Computed values

RhV5Zn2 (P-4m2, #115) by MACE-MPA-0 (machine-learned potential) -> elastic stiffness c44 42.66 GPa, Poisson's ratio (Voigt–Reuss–Hill average) 0.332, polycrystalline longitudinal elastic wave velocity vl 5.390 km s⁻¹, polycrystalline transverse sound velocity 2.705 km s⁻¹, elastic-constant Debye temperature TD 379.8 K
CoRh5 (P4/mmm, #123), -2% strain applied along the [001] axis by PBEsol+DMFT -> largest screened d-shell local moment in the paramagnetic phase 0.924 μB, highest instantaneous on-site magnetic moment of the d electrons 1.726 μB, ratio of the quasiparticle effective mass to the band mass 1.660
Ca4GaTaO8 (Cmmm) by HSE06 -> calculated band-gap energy 5.17 eV
C4H9N7 (P21/m, #11) by HSE06+D3(BJ) -> calculated lowest direct band-gap energy E_dir 6.627 eV
TaSi3C4 (Amm2), at 6 GPa by BEEF-vdW -> volume 11.2 A^3/atom
Hg5Se3Te2 (Imm2), at 4 GPa by r²SCAN (remark: doubtful) -> longest center-to-vertex distance in the Hg coordination polyhedron 2.860 Å
Br2Fr3H (P-3m1, #164) by HLE17 -> calculated band-gap energy 3.95 eV
AlLa2Si2 (Immm, #71) by MACE-MPA-0 (machine-learned potential) -> volume 23.1 A^3/atom